r²SCAN predicts that zinc hexafluorotitanate (R-3) has an effective mass of electrons in the (001) plane of 18 m_e.

r²SCAN predicts that TbPaMoO6 (P4_2nm) has an effective mass of electrons in the (001) plane of 14 m_e and a c-axis electron effective mass of 8.1 m_e.